Calculated properties

Within HISS + one-dimensional multiphonon theory with HSE06 coupling, Vac_Hf in monoclinic HfO₂ in P2₁/c (net spin 1 μB at charge -1 and 0 μB at charge -2, in a metastable form at charge -2) (remark: one charge is never the lowest (negative U); one vibration describes it poorly; the host also self-traps holes; from an extrapolated curve; near or past the s-wave limit, so it only shows fast capture; such values missed their lab check badly, and real capture can be far faster) is found to have a direct multiphonon capture cross-section at 300 K (hole capture at charge -2) of 4e-16 cm².

Within r2SCAN-D4//ωB97X-D3(BJ), the gas-phase DI process e⁻ + BCl₂(NCO) → 2e⁻ + BCl₂⁺ + NCO (remark: not checked against measurements) is found to have a thermochemical threshold energy at 0 K of 12.93 eV.